Simulation summary

| Crystal | Symmetry | System | Method | E_vac − E_CBM [eV] |
|---|---|---|---|---|
| YFBr2 | P63/mmc | sheet, 1 layer | rev-vdW-DF2 | 3.74 |
| Al₂BP₃ | - | film, in (100) orientation,, about 7 Å thick (on the ordered crystal's own axes), with Sb for the outermost P | LDA | 4.95 |